We ran r2SCAN+rVV10 on free-standing monolayer 1H-MoS₂ with a 21.8°, S-S-bonded 5-7 tilt boundary and one adsorbed K atom (where the adatom comes to rest) (remark: the spin state depends on the k-mesh) and found that its Hirshfeld spin population of K, N↑ − N↓ is 0.00 μ_B and its total magnetic moment is 3 μ_B.
We ran r2SCAN+rVV10 on lone K atom on a substrate-free pristine 1T-HfS₂ single layer (at the energy maximum along the penetration reaction coordinate) (remark: the spin state depends on the k-mesh) and found that its Hirshfeld spin population of K, N↑ − N↓ is 0.00 μ_B and its total magnetic moment is 1 μ_B.
When K adatom on suspended graphene with a 5-7 tilt grain boundary (misorientation angle 21.8°) (where the adatom comes to rest) is calculated with r2SCAN+rVV10 (remark: the spin state depends on the k-mesh), the Hirshfeld spin population of K, N↑ − N↓ is 0.00 μ_B and the total magnetic moment is 0.6 μ_B.
When one K atom on free-standing pristine monolayer GaS (at the transition state for passing through) is calculated with r2SCAN+rVV10 (remark: the spin state depends on the k-mesh), the Hirshfeld spin population of K, N↑ − N↓ is 0.01 μ_B and the total magnetic moment is 1 μ_B.